[r2SCAN] amorphous In-Ga-Zn oxide (In:Ga:Zn = 2:1:3), O atom (bonded to 2 In and 1 Ga at 1.86 to 2.22 Å), defect-free, quenched sample 4 (remark: such values missed their lab check; a learned potential made the glass): C_Q(¹⁷O) = 3.83 MHz, asymmetry η_Q of the quadrupole coupling tensor = 0.53
[r2SCAN] Ag in Fm-3m, free-standing 0.71 nm thick (111) film, 3 atomic layers, with 6.9 O atoms/nm² adsorbed in an ordered layer on the top face, 300 K, current along [1-21] (remark: not checked against measurements; magnetic here, unlike the bulk, perhaps spuriously): Sharvin conductance per unit width with E_F shifted by -0.2 eV = 4.96 G₀/nm, Sharvin conductance per unit width with E_F shifted by -0.1 eV = 5.34 G₀/nm, Sharvin conductance per unit width with E_F shifted by +0.1 eV = 5.63 G₀/nm, Sharvin conductance per unit width with E_F shifted by +0.2 eV = 5.92 G₀/nm
[ωB97X-D3(BJ)] intermediate of the gas-phase ligand exchange Nb((CH3)3CN)(N(CH3)2)3 + SiH2I2 → Nb((CH3)3CN)(N(CH3)2)2I + SiH2IN(CH3)2, singlet, with both the old and the new bonds: scissile Nb–N bond distance = 2.24 Å, Mayer bond order of the Nb–N bond broken in the reaction = 0.43, scissile Si–I bond distance = 2.52 Å, Mayer bond order of the Si–I bond broken in the reaction = 0.86, Nb–I distance (bond formed in the reaction) = 2.97 Å, Nb–I Mayer BO (bond made in the reaction) = 0.51
[LAK on r2SCAN geometries] amorphous In-Zn oxide (In:Zn = 5:1), In atom (neighbours O at 2.10, 2.16, 2.16, 2.21, 2.22 and 2.35 Å; nearest metal In at 2.95 Å; 2.31 Å from the defect) at an O vacancy (charge +2; the missing O was bonded to 4 In; nearest metals In at 2.3 Å, In at 2.7 Å, In at 2.7 Å, In at 2.9 Å and In at 3.5 Å) (remark: such values missed their lab check, which had only other elements; a learned potential made the glass; includes a lasting rearrangement of the glass): quadrupole coupling constant C_Q of ¹¹⁵In = 209 MHz, asymmetry η_Q of the quadrupole coupling tensor = 0.69